LuCo2Ge2 (I4/mmm) by r²SCAN → calculated density 9.69 g/cm³, energy relative to competing phases -51 meV atom⁻¹, cohesive energy per atom 4.80 eV atom⁻¹, DOS at the Fermi level 0.42 per eV per atom
LiKS (P4/nmm) by perturbation theory (r²SCAN) → ε∞ (AMSET input) 3.4